First-principles data

| compound | space group | case | theory | remark | result |
|---|---|---|---|---|---|
| VScN₂ | No. 166 | - | r2SCAN meta-GGA | - | mass per unit volume 5.270 g/cm3; mean nearest-neighbour distance 2.113 Å; a-axis lattice constant 3.014 Å; c 14.89 Å; mean bond length between the V site and its 6 nearest neighbours 2.088 Å |
| Sc₂ZnO | No. 160 | in the unit cell of MgSc₂O | r2SCAN+rVV10 | - | N(E) within ~0.2 eV of EF 0.803 states/eV per atom; Fermi velocity averaged over the Fermi surface 2.553 10⁵ m/s |
| H2SO4 | C2/c | - | PET-OMAD-S+D3(BJ) (machine-learned potential) | - | frequency of the lowest Γ-point optical mode (negative values denote imaginary frequencies) 53.34 cm⁻¹ |
| Zn₃LiPt₂Zr₃ | No. 189 | - | HSE06 hybrid DFT | - | N(E) within ~0.2 eV of EF 0.430 states/eV per atom |
| Ta₃S₂ | No. 139 | - | vdW-DF-cx | - | N(E) within ~0.4 eV of EF 0.528 states/eV per atom |
| TaW2S4 | C2/m | on the lattice of VW2S4 | r2SCAN meta-GGA | - | mean nearest-neighbour distance 2.432 Å; mean bond length between the Ta site and its 6 nearest neighbours 2.493 Å |
| Zn₃BeTe₄ | No. 215 | ε_biax = -1.5% in the (001) plane | r2SCAN meta-GGA | without LO-TO splitting | highest optical phonon frequency at Γ 422 cm⁻¹ |
| CdBa₂TeO₆ | No. 148 | (0001)-plane biaxial strain: +3.6%, cell clamped out of plane | DFT (PBEsol) | doubtful | mean clamped-ion dielectric constant 4.966; n∞ (orientational average) 2.229 |
| PbPt₅ | No. 65 | in the unit cell of Pt₅Ga | r2SCAN meta-GGA | without LO-TO splitting | highest optical phonon frequency at Γ 207 cm⁻¹ |
| Ti6InGa | P-6m2 | - | r2SCAN meta-GGA | - | volume per atom 17.1 Å^3/atom |
| ZrHfAs₂S₂ | No. 44 | - | r2SCAN+SOC | doubtful: it includes the strain energy of another functional's geometry | ΔEf -1.40 eV/atom |
| ZrMg₂GeN₄ | No. 31 | - | r2SCAN meta-GGA | - | computed minimum direct band gap 3.386 eV |
| NaMoAl2F6 | Fm-3m | - | r2SCAN meta-GGA | - | volume per atom 15.5 Å^3/atom |
| BiLiSSe | No. 160 | - | DFT (PBEsol) | - | ΘD (elastic) 240.6 K |
| La2SeSAt2 | Cm | - | rVV10 | - | highest zone-center phonon frequency of the computed cell 239.2 cm⁻¹; energy of mixing ΔE_mix (reference states: LaSAt and LaSeAt, both in space group R-3m) 12.39 meV/atom |
| Sc2InGa2N5 | C2/m | - | r2SCAN meta-GGA | - | frequency of the lowest Γ-point optical mode (negative values denote imaginary frequencies) 35.63 cm⁻¹ |
| CuIn₂O₄ | No. 130 | in the unit cell of Bi₂CuO₄ | r2SCAN meta-GGA | - | largest atomic spin magnetic moment 0.630 Bohr magnetons |
| LaNiO3 | Imma | +0.75% shear strain between [010] and [001] | r2SCAN meta-GGA | - | frequency of the lowest Γ-point optical mode (negative values denote imaginary frequencies) 59.40 cm⁻¹ |
| SrHfO3 | R-3 | - | SevenNet-l3i5 (machine-learned potential) | - | volume per atom 15.1 Å^3/atom |
| Sr₃Se₂Te | No. 164 | - | SOGGA | - | frequency of the lowest Γ-point optical mode (negative values denote imaginary frequencies) 72.34 cm⁻¹ |
| Zr₄N₃ | No. 65 | - | r2SCAN+D3(BJ) | - | N(E) within ~0.2 eV of EF 0.372 states/eV per atom |
| InScLuF₇ | No. 38 | - | r2SCAN+SOC | - | effective mass of electrons 1.21 mₑ |
| HfTe | I41md | +4.5% shear strain between [110] and [001] | MACE-MPA-0 (machine-learned potential) | - | frequency of the lowest Γ-point optical mode (negative values denote imaginary frequencies) 82.48 cm⁻¹ |
| AgCo₃La₂Si₄ | No. 21 | - | r2SCAN meta-GGA | - | mean Co–neighbor distance (4 nearest neighbors) 2.352 Å |